First-principles data

Task: estimate the PET-OMat-S (machine-learned potential) result for NiRuSi4 in P4/mmm, no. 123.
Answer: single-crystal elastic constant C44 57.22 GPa, Voigt-Reuss-Hill Poisson ratio ν_VRH 0.365, longitudinal wave velocity of the polycrystalline aggregate 6.352 km/s, polycrystalline transverse sound velocity 2.930 km/s and Debye temperature (elastic) 405.0 K

Q: What does PBEsol give for PdNi in C2/m, no. 12?
A: The calculated E_gap is 0.00 eV.